DFT results

When Cs2Sn2O3 (I213) is calculated with DFT-r2SCAN, the density is 4.99 g/cm³, the energy above competing phases is 10 meV/atom and the cohesive energy is 3.91 eV/atom. As measured, Cs2Sn2O3 (orthorhombic, Pnma) has a density of 4.84 g/cm³.

When lithium vanadyl arsenate (P21/m) is calculated with r2SCAN+U, the density is 3.67 g/cm³ and the energy above competing phases is 34 meV/atom.

When Re2Co21B6 (Fm-3m) is calculated with DFT-r2SCAN, the density is 9.95 g/cm³, the energy above competing phases is 34 meV/atom, the cohesive energy is 5.32 eV/atom and the states at Fermi level is 0.95 per eV per atom.

When ZnSnBiAs (Cc) is calculated with r2SCAN+rVV10, the density is 6.67 g/cm³, the energy above competing phases is 55 meV/atom and the cohesive energy is 2.76 eV/atom.

When CsCdP (P4/nmm) is calculated with DFT-r2SCAN, the density is 5.10 g/cm³, the energy above competing phases is -59 meV/atom and the cohesive energy is 2.19 eV/atom.

When MgPo (F-43m) is calculated with r2SCAN+rVV10, the density is 5.35 g/cm³, the energy above competing phases is -372 meV/atom and the cohesive energy is 2.87 eV/atom. As measured, MgPo (NiAs type, P63/mmc) has a density of 6.7 g/cm³ (calculated from lattice parameters).

When Gd2PdGe2 (C2/m) is calculated with DFT-r2SCAN, the density is 8.82 g/cm³, the energy above competing phases is 1 meV/atom, the cohesive energy is 4.95 eV/atom and the states at Fermi level is 0.41 per eV per atom.

When Zr3SnO7 (P21/m) is calculated with DFT-r2SCAN, the density is 5.19 g/cm³, the energy above competing phases is 121 meV/atom and the cohesive energy is 6.85 eV/atom.

When Ba2CuScO4 (P4/mmm) is calculated with DFT-r2SCAN, the density is 5.47 g/cm³, the energy above competing phases is -40 meV/atom and the cohesive energy is 5.70 eV/atom.

We ran r2SCAN+rVV10 on Zr2CoCuSn2 (I-42d) and found that its density is 7.84 g/cm³, its energy above competing phases is -67 meV/atom and its cohesive energy is 5.22 eV/atom.

We ran DFT-r2SCAN on Ca26NiO27 (Fm-3m) and found that its density is 3.47 g/cm³, its energy above competing phases is 15 meV/atom and its cohesive energy is 5.64 eV/atom.

When KAg23S8F8 (P1) is calculated with DFT-r2SCAN, the density is 6.81 g/cm³, the energy above competing phases is 14 meV/atom and the cohesive energy is 3.07 eV/atom.

We ran r2SCAN+rVV10 on Lu2CTe (P63/mmc) and found that its density is 9.99 g/cm³, its energy above competing phases is -120 meV/atom, its cohesive energy is 5.94 eV/atom and its states at Fermi level is 0.12 per eV per atom.

When Li4ZnSi (P-3m1) is calculated with DFT-r2SCAN, the density is 2.34 g/cm³, the energy above competing phases is 4 meV/atom, the cohesive energy is 2.33 eV/atom and the states at Fermi level is 0.14 per eV per atom.

When LiTl3O2 (P-1) is calculated with DFT-r2SCAN, the density is 8.85 g/cm³, the energy above competing phases is 87 meV/atom and the cohesive energy is 3.15 eV/atom.

When Sb2AsTe (R-3m) is calculated with r2SCAN+rVV10, the density is 6.77 g/cm³, the energy above competing phases is 106 meV/atom, the cohesive energy is 2.74 eV/atom and the states at Fermi level is 0.63 per eV per atom.

When Ti8CN4 (P-4m2) is calculated with DFT-r2SCAN, the density is 4.93 g/cm³, the energy above competing phases is 55 meV/atom, the cohesive energy is 6.38 eV/atom and the states at Fermi level is 0.56 per eV per atom.

When Bi10Mo3O24 (C2) is calculated with DFT-r2SCAN, the density is 7.87 g/cm³, the energy above competing phases is -4 meV/atom and the cohesive energy is 4.54 eV/atom.

We ran DFT-r2SCAN on SrRh (R-3m) and found that its density is 4.77 g/cm³, its energy above competing phases is 12 meV/atom, its cohesive energy is 3.85 eV/atom and its states at Fermi level is 0.88 per eV per atom.

When TmPtIn (P-62m) is calculated with DFT-r2SCAN, the density is 12.65 g/cm³, the energy above competing phases is -60 meV/atom and the states at Fermi level is 0.73 per eV per atom.

When PuScB4 (P6/mmm) is calculated with DFT-r2SCAN, the density is 8.49 g/cm³, the energy above competing phases is 5 meV/atom, the cohesive energy is 6.04 eV/atom and the states at Fermi level is 0.22 per eV per atom.

When In4BiTe2 (I41/amd) is calculated with r2SCAN+rVV10, the density is 6.77 g/cm³, the energy above competing phases is 124 meV/atom, the cohesive energy is 2.73 eV/atom and the states at Fermi level is 0.43 per eV per atom.

When HgBeTe2 (I-42d) is calculated with r2SCAN+rVV10, the density is 6.97 g/cm³, the energy above competing phases is 13 meV/atom and the cohesive energy is 2.71 eV/atom.

When InSbO4 (P2/c) is calculated with DFT-r2SCAN, the density is 6.89 g/cm³, the energy above competing phases is 10 meV/atom and the cohesive energy is 4.43 eV/atom. In the lab, InSbO4 (tetragonal, P42/mnm) shows a density of 6.89 g/cm³ (calculated from lattice parameters).